Computed values

r2SCAN meta-GGA run on double perovskite NaLa2IrO6 finished: energy separation to the next valence band of the same spin = 0.00 eV
r²SCAN+rVV10 run on monoclinic K3CeNp2S6 in No. 12 finished: energy separation to the next valence band of the same spin = 0.25 eV, E_VBM − E_VBM(opposite spin) = 2.32 eV
r²SCAN+U run on triclinic Ni2InGeO6 in No. 1 finished: energy separation to the next valence band of the same spin = 0.27 eV
r²SCAN+U+rVV10 run on K3Mn2Br5Cl2 in I4/mmm finished: energy separation to the next valence band of the same spin = 0.00 eV
r²SCAN+rVV10 run on rhombohedral NaBi2US6 in No. 146 finished: energy separation to the next valence band of the same spin = 0.11 eV, E_VBM − E_VBM(opposite spin) = 0.10 eV
r2SCAN meta-GGA run on CaTiOsO6 in C2 finished: energy separation to the next valence band of the same spin = 0.01 eV
r²SCAN+U run on KNaCoO3 in C2/c finished: energy separation to the next valence band of the same spin = 0.00 eV
r²SCAN+rVV10 run on monoclinic Rb2Ag2NpSe4 in No. 12 finished: energy separation to the next valence band of the same spin = 0.39 eV
r²SCAN+rVV10 run on KGdSe4 in P4/nbm finished: energy separation to the next valence band of the same spin = 0.61 eV
r²SCAN+U run on rhombohedral CaV2O4 in No. 160 finished: energy separation to the next valence band of the same spin = 0.05 eV
r2SCAN meta-GGA run on monoclinic Sr2YNpO6 in No. 14 finished: energy separation to the next valence band of the same spin = 0.00 eV
r²SCAN+U run on ZnCoSnO4 in Imma finished: energy separation to the next valence band of the same spin = 0.00 eV
r2SCAN meta-GGA run on orthorhombic LiBaGdO3 in No. 63 finished: energy separation to the next valence band of the same spin = 0.00 eV
r2SCAN meta-GGA run on trigonal GaCmTeO6 in No. 163 finished: energy separation to the next valence band of the same spin = 0.00 eV
r²SCAN+U run on orthorhombic CoV3O8 in No. 45 finished: energy separation to the next valence band of the same spin = 0.03 eV
r²SCAN+U run on BaCo2(P2O7)2 in P-1 finished: energy separation to the next valence band of the same spin = 0.00 eV